| compound | symmetry | case | functional | remark | result |
|---|---|---|---|---|---|
| Ti$_2$IrPtCu$_2$Al$_2$ | P-4m2 | - | SG4 | - | density of states within about 0.2 eV of the Fermi level 0.632 states/eV per atom |
| Sc2Cr2CSi2 | C2/m | at 8 GPa | SCAN+rVV10 | - | density of states within about 0.2 eV of the Fermi level 0.319 states/eV per atom |
| MoZrN2 | P-6m2 | - | PBEsol | - | density of states within about 0.2 eV of the Fermi level 0.529 states/eV per atom |
| MgV$_4$Co$_5$ | P4/mmm | - | MS0 | - | density of states within about 0.2 eV of the Fermi level 0.469 states/eV per atom; spin polarisation near the Fermi level 59.53 %; largest spin moment on one atom 1.493 μB |
| MoPd | Pmma | - | r2SCAN | - | density of states within about 0.2 eV of the Fermi level 0.759 states/eV per atom; mean Fermi velocity 3.861 10⁵ m/s |
| Co$_2$Ni$_2$Cu$_3$ | Imm2 | at p = 8 GPa | vdW-DF2 | - | density of states within about 0.2 eV of the Fermi level 1.030 states/eV per atom; spin polarisation near the Fermi level -67.13 %; largest spin moment on one atom 1.491 μB |
| HfTiMoPd | P4mm | under biaxial strain of +2.4% in the (001) plane | PBEsol | - | density of states within about 0.2 eV of the Fermi level 0.694 states/eV per atom; mean Fermi velocity 3.653 10⁵ m/s; energy relative to the unstrained cell 17.13 meV/atom; mean in-plane stress, positive in tension 7.043 GPa |
| D019 MoIr$_3$ | - | - | r2SCAN | - | density of states within about 0.2 eV of the Fermi level 0.577 states/eV per atom |
| Sc2MnNi3 | Cmmm | -0.8% uniaxial strain along [001] | r2SCAN | - | density of states within about 0.2 eV of the Fermi level 0.676 states/eV per atom; spin polarisation near the Fermi level -23.86 %; largest spin moment on one atom 3.772 μB |
| Nb$_4$N$_3$ | R-3m | - | PBEsol | - | density of states within about 0.2 eV of the Fermi level 0.440 states/eV per atom |
| tetragonal molybdenum digermanide | - | - | N12-SX | - | density of states within about 0.2 eV of the Fermi level 0.073 states/eV per atom |
| W$_2$Mo | Cmcm | under biaxial strain of +2.4% in the (001) plane | PBEsol | - | density of states within about 0.2 eV of the Fermi level 0.515 states/eV per atom; energy relative to the unstrained cell 27.32 meV/atom; mean in-plane stress, positive in tension 11.15 GPa |
| Pd3Ag2 | P4/mmm | +2% biaxial strain in the (001) plane | LDA (VWN) | doubtful | density of states within about 0.2 eV of the Fermi level 0.898 states/eV per atom |
| USbTe | P4/nmm | - | PBEsol | - | density of states within about 0.2 eV of the Fermi level 2.441 states/eV per atom; spin polarisation near the Fermi level 88.77 %; shear modulus (Hill average) 37.00 GPa; Young's modulus (Hill average) 95.12 GPa; elastic constant C11 116.0 GPa; elastic constant C12 88.55 GPa |
| Ni$_3$In | Pm-3m | +1.8% shear deformation between [110] and [001] | WC | - | density of states within about 0.2 eV of the Fermi level 1.175 states/eV per atom; mean Fermi velocity 2.149 10⁵ m/s; spin polarisation near the Fermi level -30.78 %; largest spin moment on one atom 0.182 μB |
| Mo$_2$W$_5$ | R-3m | - | WC | - | density of states within about 0.2 eV of the Fermi level 0.519 states/eV per atom |
| Hf$_3$Cu | P4/mmm | - | r²SCAN+rVV10 | - | density of states within about 0.2 eV of the Fermi level 0.785 states/eV per atom; mean Fermi velocity 2.798 10⁵ m/s |
| ZrTa$_2$Zn$_3$ | P4/mmm | - | optB86b-vdW | - | density of states within about 0.2 eV of the Fermi level 0.488 states/eV per atom |
| Pt$_2$Al | I4/mmm | - | HSE06 | - | density of states within about 0.2 eV of the Fermi level 0.258 states/eV per atom; mean Fermi velocity 12.10 10⁵ m/s |
| HfAuZn4 | P6/mmm | -2.4% uniaxial strain along [0001] | TPSS | - | density of states within about 0.2 eV of the Fermi level 0.351 states/eV per atom |
| Ir$_3$Si$_2$ | P-3m1 | under biaxial strain of -2% in the (0001) plane | vdW-DF3-opt1 | - | density of states within about 0.2 eV of the Fermi level 0.210 states/eV per atom; energy relative to the unstrained cell 11.50 meV/atom; mean in-plane stress, positive in tension -6.091 GPa |
| Co$_3$Cu$_3$Al$_2$ | Amm2 | - | LDA | - | density of states within about 0.2 eV of the Fermi level 0.931 states/eV per atom; spin polarisation near the Fermi level -50.11 %; largest spin moment on one atom 0.889 μB |
| Co2PtNi | P4/mmm | -2.4% biaxial strain in the (001) plane, other dimensions held | OFR2 | - | density of states within about 0.2 eV of the Fermi level 0.816 states/eV per atom; mean Fermi velocity 3.878 10⁵ m/s; spin polarisation near the Fermi level -54.68 %; largest spin moment on one atom 1.781 μB |
| Ba$_2$IrRhBi$_2$F$_2$ | P-4m2 | - | rev-vdW-DF2 | - | density of states within about 0.2 eV of the Fermi level 0.582 states/eV per atom |